Simulation summary

At the r2SCAN on HSE06 geometries level, the N_O-Zn_Al associate in alpha-Al2O3 (R-3c) (charge +1, spin 1/2, about C1 symmetry, nucleus: O with 3 Al at 1.83 to 1.94 Å and 1 Zn at 2.01 Å, 2.99 Å from the atom with the most spin) (remark: this charge is never the stable one) shows an electric quadrupole interaction constant eQV_zz/h of O-17 of 1.86 MHz and an integrated spin magnetization in the atom's Voronoi volume of 0.029 electrons.
At the r2SCAN on HSE06 geometries level, Ag on Zr's site in monoclinic ZrO2 (P21/c) (charge -2, spin 1/2, about C1 symmetry, nucleus: O with 3 Zr at 2.09 to 2.22 Å and 1 Ag at 2.12 Å, 2.12 Å from the atom with the most spin) shows an electric quadrupole interaction constant eQV_zz/h of O-17 of -1.70 MHz and an integrated spin magnetization in the atom's Voronoi volume of 0.086 electrons.
At the hybrid DFT (HSE06) level, the F_O-N_O associate in tetragonal HfSiO4 (I41/amd) (charge +1, spin 1/2, about Cs symmetry, nucleus: O with 1 Si at 1.63 Å and 2 Hf at 2.11 to 2.29 Å, 2.76 Å from the atom with the most spin, mean of 2 alike) (remark: the sign means little, as η is near 1) shows an electric quadrupole interaction constant eQV_zz/h of O-17 of -2.78 MHz and a η_EFG of 0.91.
At the r2SCAN on HSE06 geometries level, the Al_Hf-Sc_Hf associate in ferroelectric orthorhombic HfO2 (charge -1, spin 1/2, about C1 symmetry, nucleus: O with 1 Al at 1.99 Å and 2 Hf at 2.05 to 2.17 Å, 2.32 Å from the atom with the most spin) (remark: this charge is never the stable one; the electron may be partly the host's own) shows an electric quadrupole interaction constant eQV_zz/h of O-17 of -2.50 MHz and an integrated spin magnetization in the atom's Voronoi volume of 0.215 electrons.